Computed values

amorphous InGaZnO4 with a low mass density of 5.24 g cm⁻³, O atom (neighbours Ga at 1.79 Å (which has 4 O), Ga at 1.87 Å (5 O), Zn at 1.91 Å (4 O)), defect-free, melt-quenched sample 3, broadened by 1 eV, energy scale aligned to the experimental peak of ZnO / LAK with a full core hole on r2SCAN geometries (remark: not checked against measurements; a learned potential made the glass) / O K-edge absorption cross section at the 1st of 3 peaks 1.01 Mb / maximum cross-section σ_max of O K-edge absorption peak 2 of 3 1.05 Mb / maximum cross-section of the 3rd of 3 peaks in the O K-edge absorption spectrum 0.43 Mb